[r2SCAN+rVV10 with HSE06 band edges] P-4m2 InGaAs2(100) [zincblende (110)] on Cmcm MgTi2O5(001): valence band offset (InGaAs2 relative to MgTi2O5) = 2.80 eV, conduction band offset (InGaAs2 relative to MgTi2O5) = -1.09 eV
[r2SCAN+rVV10 with HSE06 band edges] cubic ZnS(100)/Rh2O3(100): valence band offset (ZnS relative to Rh2O3) = -0.42 eV, conduction band offset (ZnS relative to Rh2O3) = 0.42 eV
[r2SCAN+rVV10 with HSE06 band edges] F-43m NbRuSb(110) on P-4m2 CdZnTe2(100) [zincblende (110)]: valence band offset (NbRuSb relative to CdZnTe2) = 0.72 eV, conduction band offset (NbRuSb relative to CdZnTe2) = 0.18 eV
[r2SCAN+rVV10 with HSE06 band edges] MgB7(011)/YPO4(100): valence band offset (MgB7 relative to YPO4) = 3.63 eV, conduction band offset (MgB7 relative to YPO4) = -2.09 eV
[r2SCAN+rVV10] I-42d AgInSe2(110) on I-42d CdGeAs2(110) (remark: not checked against measurements): valence band offset (AgInSe2 relative to CdGeAs2) = -0.33 eV, conduction band offset (AgInSe2 relative to CdGeAs2) = -0.11 eV
[r2SCAN+rVV10 with dielectric-dependent hybrid r2SCAN band edges] F-43m BeTe(100) on P-4m2 Ga2AsP(001) [zincblende (100)], fit 4 (remark: not checked against measurements): valence band offset (BeTe relative to Ga2AsP) = 0.21 eV, conduction band offset (BeTe relative to Ga2AsP) = 1.09 eV
[r2SCAN+rVV10 with HSE06 band edges] Al5C3N(0001)/Ge(100): valence band offset (Al5C3N relative to Ge) = -1.59 eV, conduction band offset (Al5C3N relative to Ge) = 0.04 eV
[r2SCAN+rVV10 with HSE06 band edges] rhombohedral Al2O3(0001)/AlInP2(100) [zincblende (110)]: valence band offset (Al2O3 relative to AlInP2) = -2.15 eV, conduction band offset (Al2O3 relative to AlInP2) = 3.86 eV
[r2SCAN+rVV10 with HSE06 band edges] GeAsSe(001)/triclinic HfZrO4(001) [baddeleyite (001)]: valence band offset (GeAsSe relative to HfZrO4) = 1.41 eV, conduction band offset (GeAsSe relative to HfZrO4) = -1.68 eV
[r2SCAN+rVV10 with HSE06 band edges] orthorhombic BiVO4(010)/trigonal La2O3(01-11): valence band offset (BiVO4 relative to La2O3) = -0.65 eV, conduction band offset (BiVO4 relative to La2O3) = -2.38 eV
[r2SCAN+rVV10 with HSE06 band edges] P42/mnm MgF2(101) on P42/mnm GeO2(100): valence band offset (MgF2 relative to GeO2) = -2.79 eV, conduction band offset (MgF2 relative to GeO2) = 3.09 eV
[r2SCAN+rVV10 with HSE06 band edges] R-3m Sr2NI(0001) on Fdd2 Ba3P4(010): valence band offset (Sr2NI relative to Ba3P4) = -1.93 eV, conduction band offset (Sr2NI relative to Ba3P4) = -0.20 eV
[r2SCAN+rVV10 with HSE06 band edges] hexagonal MoS2(0001)/Sr2B2O5(001): valence band offset (MoS2 relative to Sr2B2O5) = 0.90 eV, conduction band offset (MoS2 relative to Sr2B2O5) = -3.82 eV
[r2SCAN+rVV10 with HSE06 band edges] Ag2ZnSiO4(010)/CaMg2N2(10-11): valence band offset (Ag2ZnSiO4 relative to CaMg2N2) = -1.49 eV, conduction band offset (Ag2ZnSiO4 relative to CaMg2N2) = -2.62 eV
[r2SCAN+rVV10 with HSE06 band edges] NbBO4(110)/BeO(10-10): valence band offset (NbBO4 relative to BeO) = -2.05 eV, conduction band offset (NbBO4 relative to BeO) = -7.34 eV
[r2SCAN+rVV10 with HSE06 band edges] TiO2(112) (I4_1/amd)/Cs2HgO2(110): valence band offset (TiO2 relative to Cs2HgO2) = -2.73 eV, conduction band offset (TiO2 relative to Cs2HgO2) = -2.54 eV